First-principles data

[the study of doping limits (r2SCAN+rVV10, against HSE06's band edges)] MgTe in F-43m: n-type doping limit below the CBM = -0.04 eV, E_pin(p-type) − E_VBM = 0.31 eV, max(n-type doping limit below CBM, p-type doping limit above VBM) = 0.31 eV